formula  case  functional  remark  result
sapphire (aluminum oxide)  silicon substitutional on oxygen (SiO)  DD-RSH-CAM  -  distance from the Si atom to its nearest neighbour, O (charge +2) 1.73 Å; displacement of the Si atom from the lattice site (charge +2) 1.10 Å; distance from the Si atom to its nearest neighbour, O (charge +1) 1.78 Å; displacement of the Si atom from the lattice site (charge +1) 0.86 Å; distance from the Si atom to its nearest neighbour, O (charge 0) 1.91 Å; displacement of the Si atom from the lattice site (charge 0) 0.70 Å
the reaction Mo(CH2CHCH2)Cp(CO)2* + H* → Mo(CH2CHCH2)(CO)2* + CpH* on Mo(110)  -  r²SCAN+rVV10//rev-vdW-DF2  the same calculation in rev-vdW-DF2 missed its lab check; only an estimate, as no saddle converged  activation barrier from the separately adsorbed reactants 3.11 eV